DFT results

According to ωB97M-V//ωB97X-D3(BJ), the gas-phase dissociative ionization e⁻ + TeEtCl → TeCl + C2H5⁺ + 2 e⁻ (remark: not checked against measurements) has a thermochemical threshold energy at 0 K of 10.15 eV.
According to PBE0-D3(BJ)//ωB97X-D3(BJ), the appearance of F⁺ from gaseous TaF(OH) under electron impact (co-products: Ta(OH) + 2 e⁻) (remark: not checked against measurements; a ground state's spin is unsure) has a thermochemical threshold energy at 0 K of 24.20 eV.
At the PBE0-D3(BJ)//ωB97X-D3(BJ) level, the gas-phase dissociative electron attachment e⁻ + SiH3(OEt) → SiH2(OEt)⁻ + H (remark: not checked against measurements) shows a thermochemical threshold energy at 0 K of 2.50 eV.
At the B2GP-PLYP-D3(BJ)//ωB97X-D3(BJ) level, the gas-phase dissociative electron attachment e⁻ + GeHMeCl2 → GeHMeCl⁻ + Cl (remark: not checked against measurements) shows a thermochemical threshold energy at 0 K of 2.10 eV.
At the r2SCAN-D4//ωB97X-D3(BJ) level, the electron-induced dipolar dissociation of gaseous Si(CF3)F2 into F⁻ and Si(CF3)F⁺ (remark: not checked against measurements) shows a thermochemical threshold energy at 0 K of 11.45 eV.
At the r2SCAN-D4//ωB97X-D3(BJ) level, the gas-phase dissociative ionization e⁻ + SiI(NMe2) → SiI + NMe2⁺ + 2 e⁻ (remark: not checked against measurements; a ground state's spin is unsure; the ion is taken intact, though it has a lower isomer) shows a thermochemical threshold energy at 0 K of 12.27 eV.
According to PBE0-D3(BJ)//ωB97X-D3(BJ), the appearance of F⁺ from gaseous YFCl2 under electron impact (co-products: YCl2 + 2 e⁻) (remark: not checked against measurements) has a thermochemical threshold energy at 0 K of 24.06 eV.
At the PBE0-D3(BJ)//ωB97X-D3(BJ) level, the gas-phase ion-pair formation e⁻ + ZnEt(OMe) → Zn(OMe)⁻ + C2H5⁺ + e⁻ (remark: not checked against measurements) shows a thermochemical threshold energy at 0 K of 9.38 eV.
At the B2GP-PLYP-D3(BJ)//ωB97X-D3(BJ) level, the gas-phase reaction e + Zr(SiH3)4 → Zr(SiH3)3⁺ + SiH3⁻ + e (ion-pair formation, rearranged cation) (remark: not checked against measurements) shows a thermochemical threshold energy at 0 K of 6.70 eV.
According to ωB97M-V//ωB97X-D3(BJ), the gas-phase ion-pair formation e⁻ + SnCl3(OEt) → SnCl2(OEt)⁺ + Cl⁻ + e⁻ (remark: not checked against measurements) has a thermochemical threshold energy at 0 K of 8.22 eV.
According to CCSD(T)//ωB97X-D3(BJ), dissociative electron ionization of gaseous Pd(O2CH) to rearranged O2CH⁺ + Pd + 2e⁻ (remark: not checked against measurements) has a thermochemical threshold energy at 0 K of 10.59 eV.
According to ωB97M-V//ωB97X-D3(BJ), the gas-phase dissociative electron attachment e⁻ + GeMe3(iPr) → GeMe3 + iPr⁻ (remark: not checked against measurements) has a thermochemical threshold energy at 0 K of 3.43 eV.
At the r2SCAN-D4//ωB97X-D3(BJ) level, electron-impact cracking of TiF(NH3) gas to TiF⁺ + NH3 + 2e⁻ (remark: not checked against measurements; a ground state's spin is unsure) shows a thermochemical threshold energy at 0 K of 8.14 eV.
According to r2SCAN-D4//ωB97X-D3(BJ), the gas-phase dissociative electron attachment e⁻ + 1-C4F8 → C2F5⁻ + C2F3 (parent molecule: octafluoro-1-butene) (remark: not checked against measurements) has a thermochemical threshold energy at 0 K of 2.61 eV.
At the PBE0-D3(BJ)//ωB97X-D3(BJ) level, the gas-phase dissociative electron attachment e⁻ + SnMe3(OMe) → SnMe3⁻ + OCH3 (remark: not checked against measurements) shows a thermochemical threshold energy at 0 K of 1.83 eV.
At the CCSD(T)//ωB97X-D3(BJ) level, the gas-phase dissociative ionization e⁻ + NbO(OH) → Nb(OH)⁺ + O + 2 e⁻ (remark: not checked against measurements; some of this molecule's thresholds have a large triples correction) shows a thermochemical threshold energy at 0 K of 14.11 eV.
At the ωB97M-V//ωB97X-D3(BJ) level, the gas-phase dissociative ionization e⁻ + CHCl3 → CCl3 + H⁺ + 2 e⁻ shows a thermochemical threshold energy at 0 K of 17.40 eV.
According to PBE0-D3(BJ)//ωB97X-D3(BJ), the gas-phase dissociative ionization e⁻ + GeHFCl2 → GeHFCl⁺ + Cl + 2 e⁻ (remark: not checked against measurements) has a thermochemical threshold energy at 0 K of 12.54 eV.
At the r2SCAN-D4//ωB97X-D3(BJ) level, the gas-phase dissociative ionization e⁻ + HOI → OH + I⁺ + 2 e⁻ (remark: not checked against measurements) shows a thermochemical threshold energy at 0 K of 12.32 eV.
According to r2SCAN-D4//ωB97X-D3(BJ), the gas-phase dissociative electron attachment e⁻ + GeMe(NH2) → GeMe⁻ + NH2 (remark: not checked against measurements) has a thermochemical threshold energy at 0 K of 2.69 eV.
At the r2SCAN-D4//ωB97X-D3(BJ) level, the gas-phase dissociative electron attachment e⁻ + AlMe2(OiPr) → AlMe(OiPr)⁻ + CH3 (remark: not checked against measurements) shows a thermochemical threshold energy at 0 K of 2.26 eV.
At the B2GP-PLYP-D3(BJ)//ωB97X-D3(BJ) level, the gas-phase dissociative ionization e⁻ + InEt2 → InEt⁺ + C2H5 + 2 e⁻ (remark: not checked against measurements) shows a thermochemical threshold energy at 0 K of 7.72 eV.
According to r2SCAN-D4//ωB97X-D3(BJ), the gas-phase dissociative electron attachment e⁻ + WOF4(AsH3) → WF4(AsH3) + O⁻ (remark: not checked against measurements) has a thermochemical threshold energy at 0 K of 6.02 eV.
According to ωB97M-V//ωB97X-D3(BJ), the appearance of Cl⁺ from gaseous CClBr3 under electron impact (co-products: CBr3 + 2 e⁻) has a thermochemical threshold energy at 0 K of 15.93 eV.